Sr₃Pt₃Sn (space group Cmcm)
functional: r2SCAN
quadrupole asymmetry parameter for tin: 0.18

Rh₂AuIn (space group P4/mmm)
functional: r2SCAN
quadrupole asymmetry parameter for rhodium: 0.03
EFG Vzz (Au): 2.92 ×10²¹ V/m²
quadrupole asymmetry parameter for gold: 0.00
unsigned quadrupole coupling constant (QCC) of Au: 38.6 MHz
Au NQR frequency ν_NQR (highest line): 19.3 MHz